Computed values

crystal; symmetry; system; method; remark; result
orthorhombic MgGeV2O8; Amm2, No. 38; -; HSE03; -; computed E_gap 1.90 eV
trigonal HfS2 (hafnium sulfide); P-3m1, No. 164; in the HfSe2 lattice; PBE+D3(BJ); -; "mean nearest-neighbour distance 2.566 Å; mean S-site bond distance (CN = 3) 2.566 Å"
tetragonal In6Sb5Bi; P-4m2, No. 115; -; PBE; -; "unit-cell edge length a 4.720 Å; c 19.99 Å; mass per unit volume 5.618 g/cm³; mean nearest-neighbour distance 2.884 Å"
trigonal NaMgVF6 (sodium magnesium vanadium fluoride); P-31c, No. 163; -; PBE+U; -; "unit-cell edge length a 5.312 Å; c 8.966 Å"
tetragonal MgGeSn2N4; I-4, No. 82; -; LDA; -; near-Fermi-level density of states (DOS, window half-width ≈ 0.2 eV) 0.127 states/eV per atom
SnAs2CSe5; P3m1; -; PBE; doubtful: the gap is so narrow that the bands may be crossed or inverted; computed E_gap 0.02 eV
trigonal ScIn4GaN6 (scandium indium gallium nitride); P3m1, No. 156; -; LDA; -; hole effective mass mh* harmonically averaged over directions 0.294 m0
orthorhombic ordered W0.75Mo0.25Se2; Pmm2, No. 25; -; PBE+D3(BJ); doubtful; average electron effective mass 0.74 m0